First-principles data

molybdenum tin telluride Mo$_{3}$SnTe$_{8}$, ultrathin sheet / PET-MAD-S 1.6 (machine-learned potential) (remark: doubtful: it includes the strain energy of another functional's geometry) / ΔE$_{f}$ -0.1 eV per atom